Task: estimate the HSE result for a regular Hf atom (as a self-trapping site) near the interface of amorphous HfO2 on amorphous SiO2 (0.9 Å into the amorphous HfO2 from interface 2, at a site bonded to 5 O, Fermi level at the VBM of amorphous HfO2) (remark: one site in one model; not checked against measurements).
Answer: formation energy referenced to the neutral as-built site, charge state 0 0.00 eV